When the gas-phase dissociation SiF(SH) → Si(SH) + F is calculated with r²SCAN-D4//ωB97X-D3(BJ) (remark: not checked against measurements), the bond dissociation energy at 0 K is 6.01 eV.
We ran B2GP-PLYP-D3(BJ)//ωB97X-D3(BJ) on PFCl → PCl + F (gas phase) (remark: not checked against measurements) and found that its bond dissociation energy at 0 K is 4.77 eV.
When the gas-phase dissociation AlH2Et → AlHEt + H is calculated with ωB97M-V//ωB97X-D3(BJ) (remark: not checked against measurements), the bond dissociation energy at 0 K is 3.66 eV.
We ran ωB97M-V//ωB97X-D3(BJ) on the dissociation of gaseous Si(GeH3)Cl3 into SiCl3 and GeH3 (remark: not checked against measurements) and found that its bond dissociation energy at 0 K is 3.17 eV.
We ran r²SCAN-D4//ωB97X-D3(BJ) on the gas-phase dissociation GeMe(OMe)2 → Ge(OMe)2 + CH3 (remark: not checked against measurements) and found that its bond dissociation energy at 0 K is 0.96 eV.
We ran ωB97M-V//ωB97X-D3(BJ) on the reaction N2H4(g) → 2 NH2(g) (parent molecule: hydrazine) (remark: not checked against measurements) and found that its bond dissociation energy at 0 K is 2.78 eV.
We ran ωB97M-V//ωB97X-D3(BJ) on the gas-phase dissociation Ir(MeCp)(C2H4) → Ir(C2H4) + MeCp (remark: not checked against measurements) and found that its bond dissociation energy at 0 K is 3.89 eV.
When the gas-phase dissociation AsH2Et → AsHEt + H is calculated with r²SCAN-D4//ωB97X-D3(BJ) (remark: not checked against measurements), the bond dissociation energy at 0 K is 3.03 eV.
We ran PBE0-D3(BJ)//ωB97X-D3(BJ) on the gas-phase dissociation TaEtCl4 → TaEtCl3 + Cl (remark: not checked against measurements) and found that its bond dissociation energy at 0 K is 3.86 eV.
When SiHF2Cl → SiF2Cl + H (gas phase) is calculated with ωB97M-V//ωB97X-D3(BJ) (remark: not checked against measurements), the bond dissociation energy at 0 K is 4.15 eV.
We ran CCSD(T)//ωB97X-D3(BJ) on SiH3(CF3) → SiH2(CF3) + H (gas phase) (remark: not checked against measurements) and found that its bond dissociation energy at 0 K is 3.96 eV.
When the gas-phase dissociation SbCl2(NMe2) → SbCl2 + NMe2 is calculated with PBE0-D3(BJ)//ωB97X-D3(BJ) (remark: not checked against measurements), the bond dissociation energy at 0 K is 2.29 eV.
We ran B2GP-PLYP-D3(BJ)//ωB97X-D3(BJ) on the gas-phase dissociation BMe(NH2)2 → B(NH2)2 + CH3 (remark: not checked against measurements) and found that its bond dissociation energy at 0 K is 4.38 eV.
When the gas-phase dissociation Si(vinyl) → Si + C2H3 is calculated with PBE0-D3(BJ)//ωB97X-D3(BJ) (remark: not checked against measurements), the bond dissociation energy at 0 K is 3.46 eV.
When the gas-phase dissociation CHBr → CH + Br is calculated with B2GP-PLYP-D3(BJ)//ωB97X-D3(BJ) (remark: not checked against measurements; a ground state's spin is unsure), the bond dissociation energy at 0 K is 3.24 eV.
We ran PBE0-D3(BJ)//ωB97X-D3(BJ) on the gas-phase dissociation GaH3(py) → GaH2(py) + H (py: pyridine) (remark: not checked against measurements) and found that its bond dissociation energy at 0 K is 3.21 eV.
When the gas-phase dissociation Ru(PhEt)(cod) → Ru(PhEt) + cod (PhEt: ethylbenzene, cod: 1,5-cyclooctadiene) is calculated with PBE0-D3(BJ)//ωB97X-D3(BJ) (remark: not checked against measurements), the bond dissociation energy at 0 K is 3.71 eV.
We ran PBE0-D3(BJ)//ωB97X-D3(BJ) on SiF3(OAc) → SiF2(OAc) + F (gas phase) (remark: not checked against measurements) and found that its bond dissociation energy at 0 K is 6.71 eV.
When the gas-phase dissociation InMe2(CH2tBu) → InMe(CH2tBu) + CH3 is calculated with r²SCAN-D4//ωB97X-D3(BJ) (remark: not checked against measurements), the bond dissociation energy at 0 K is 2.42 eV.
When BOF → BF + O (gas phase) is calculated with ωB97M-V//ωB97X-D3(BJ) (remark: not checked against measurements), the bond dissociation energy at 0 K is 7.36 eV.
We ran ωB97M-V//ωB97X-D3(BJ) on the gas-phase dissociation chd → C6H7 (SMILES [CH]1C=CC=CC1) + H (parent molecule: 1,3-cyclohexadiene) (remark: not checked against measurements) and found that its bond dissociation energy at 0 K is 3.15 eV.
When the gas-phase dissociation AlMe3(PMe3) → AlMe2(PMe3) + CH3 is calculated with ωB97M-V//ωB97X-D3(BJ) (remark: not checked against measurements), the bond dissociation energy at 0 K is 3.69 eV.
We ran r²SCAN-D4//ωB97X-D3(BJ) on HfF(NH3) → Hf(NH3) + F (gas phase) (remark: not checked against measurements) and found that its bond dissociation energy at 0 K is 7.18 eV.
We ran B2GP-PLYP-D3(BJ)//ωB97X-D3(BJ) on the gas-phase dissociation BMe(OiPr) → BMe + OiPr (remark: not checked against measurements) and found that its bond dissociation energy at 0 K is 4.87 eV.